Simulation summary

compound & case & method & remark & ¹⁷O principal hyperfine coupling constant (smallest in magnitude) [MHz] & ¹⁷O principal hyperfine coupling constant (middle by magnitude) [MHz] & principal component of A(¹⁷O) with the largest absolute value [MHz] & A_iso^core(¹⁷O) [MHz] \\
\hline
alpha-quartz O₂Si & carbon-gallium pair (C_O–Ga_Si), charge -1, spin 1, about C1 symmetry, nucleus: O with 2 Si at 1.61 to 1.62 Å, 3.1 Å from the atom with the most spin & DFT-HSE06 & - & -1.35 & -1.46 & -5.62 & 0.91 \\
monoclinic HfO₂ & hydrogen interstitial, charge 0, spin 1/2, about C1 symmetry, nucleus: O with 1 H at 1.80 Å and 3 Hf at 2.07 to 2.15 Å, 1.8 Å from the atom with the most spin & DFT-HSE06 & this charge is never the stable one & -51.3 & -51.8 & -121 & 18.9 \\